Crystal	Space group	System	Theory	Remark	Calculated band-gap energy [eV]	experimental value
Ge2SSe3	Cm	biaxial ε∥ = -1.2%, (001) plane	GW (G0W0@r²SCAN)	-	2.67	-
Sn3Si5	R3m	in the Ge3Si5 lattice	HSE12s+SOC	-	0.00	-
ZnPdLuYO6	R3	-	HSE06	-	3.37	-
Ga4In2NP4As	P1	-	HSE06	-	1.03	-
MgCa2NAs	P4/mmm	-	SCAN+rVV10	-	0.00	-
Ba3As2O8	R-3m	-	DD-RSH-CAM	-	8.34	-
RaF2	Fm-3m	-	HSE06	-	7.89	-
Ba2SrCdS4	Cmmm	-	PBEsol	-	1.29	-
InBiSb2Te6	R3m	-	HSE06+D3(BJ)	-	0.28	-
K6B2AsP3	P1	-	HSE06	-	2.31	-
SiB	R3m	-	HISS	-	0.00	-
AlZr2O	P63/mmc	-	HSE06	-	0.00	-
Ti2Te	I4/mmm	-	MS2	-	0.00	-
Ga2PtCuTi2	P-6m2	-	r²SCAN+SOC	-	0.00	-
RhCoSi4	I422	-	PBEsol	-	0.00	-
SnLiSb	P3m1	-	vdW-DF-C09	doubtful: it relaxed to a cell whose proportions differ from the given one's by over 8%	0.00	-
Ga3Zn	I4/mmm	-	LDA	-	0.00	-
ZrS2	R-3m	-	HSE06+D3(BJ)	-	1.26	ZrS2 (phase not stated): band gap = 1.68 eV (indirect)
InLaF6	Fm-3m	biaxial ε∥ = +2%, (001) plane	r²SCAN+D4	-	6.71	-
SrAlO3	Pm-3m	+1.5% shear strain between [110] and [001]	OFR2	-	0.00	-
BiY2KO6	R3	at a pressure of 8 GPa	GW (G0W0@HSE06)	-	4.26	-
Rb2PoI6	I4/m	-	PBEsol	-	1.78	-
PdAgZn	I4mm	-	HSE06	doubtful: it relaxed to a cell whose proportions differ from the given one's by over 8%	0.00	-
KFrF2	R-3m	biaxial ε∥ = -2.4%, (0001) plane	r2SCAN	-	5.90	-
HfSrO3	Cmcm	-	HSE06	-	4.62	HfSrO3 (cubic perovskite, Pm-3m): band gap = 6.1 eV
V2Se2BrCl	Pm	-	HSE06+D3(BJ)	-	1.13	-
CsYBiH	P3m1	on the lattice of CsInBiH	SCAN0	-	3.15	-
HfScLuC2	Imm2	-	r2SCAN	-	0.00	-
Au7RhTi4	C2/m	-	HISS	-	0.00	-
RhWO4	Cmmm	-	r2SCAN	-	0.00	-
Al5GaN3As3	P3m1	-	HSEsol	-	0.00	-
ZrSr6O8	Fm-3m	+4.5% axial strain in the [111] direction	PBEsol	-	3.61	-